- 4H-SiC, Na_Si, on the 2a site with 4 C neighbours at a mean 1.88 Å: r2SCAN (remark: this charge state isn't settled) Bader charge of the Na atom (defect charge +1) 0.80 e